First-principles data

| compound | case | functional | remark | spectral weight of the band crossing E_F after unfolding [%] | Cl-derived fraction of the band at the Fermi level E_F [%] | contribution of the replaced host atom to the band at the Fermi surface before doping [%] |
|---|---|---|---|---|---|---|
| chlorine-doped 2H-WSe₂ (P63/mmc) at a doping concentration of 2.0×10²¹ cm⁻³ (6.25% of Se sites) | periodically doped bulk layered solid, neutral dopants, cell held at the pristine r2SCAN+rVV10 size and shape, no spin-orbit interaction | r2SCAN on r2SCAN+rVV10 geometries | not checked against measurements | 64 | 3.4 | 2.3 |